[DFT-r2SCAN] delafossite YCuO2 in R-3m, interstitial Ni (remark: with one Cu atom pushed out of its site, with the framework broken): binding energy of one added Ni atom = -2.28 eV
[DFT-r2SCAN] Fe2Pt in I4_1/amd, nickel at an interstitial site (remark: with the framework broken): binding energy of one added Ni atom = -1.70 eV
[DFT-r2SCAN] yttrium carbodiimide in C2/m, nickel at an interstitial site: binding energy of one added Ni atom = -2.10 eV, volume that one added Ni atom takes up = 5.6 Å³, change of the cell's net moment with one Ni atom added = 0.00 μB
[DFT-r2SCAN] Ti3GaC in Cmcm, interstitial Ni: binding energy of one added Ni atom = -1.97 eV, volume that one added Ni atom takes up = 15.5 Å³, change of the cell's net moment with one Ni atom added = 0.00 μB
[DFT-r2SCAN] W5N6 in P63/mcm, interstitial Ni: binding energy of one added Ni atom = -2.05 eV, volume that one added Ni atom takes up = 3.4 Å³, change of the cell's net moment with one Ni atom added = 0.00 μB
[DFT-r2SCAN] V12Al3C8 in P6_3/mcm, nickel at an interstitial site: binding energy of one added Ni atom = -1.49 eV, volume that one added Ni atom takes up = 9.7 Å³, change of the cell's net moment with one Ni atom added = 0.00 μB
[DFT-r2SCAN] Sc3GeN2 in P6_3/mmc, nickel at an interstitial site: binding energy of one added Ni atom = -0.37 eV, volume that one added Ni atom takes up = 8.3 Å³, change of the cell's net moment with one Ni atom added = 0.00 μB
[DFT-r2SCAN] Hf5ZrN5 in C2/m, nickel at an interstitial site: binding energy of one added Ni atom = -1.17 eV, volume that one added Ni atom takes up = 10.7 Å³, change of the cell's net moment with one Ni atom added = 0.00 μB
[DFT-r2SCAN] Sc6IrO12 in R-3, nickel at an interstitial site: binding energy of one added Ni atom = 0.55 eV, volume that one added Ni atom takes up = 4.8 Å³, change of the cell's net moment with one Ni atom added = 2 μB
[DFT-r2SCAN] weberite-type La3TaO7, nickel at an interstitial site: binding energy of one added Ni atom = -2.80 eV, volume that one added Ni atom takes up = 10.1 Å³, change of the cell's net moment with one Ni atom added = 0.00 μB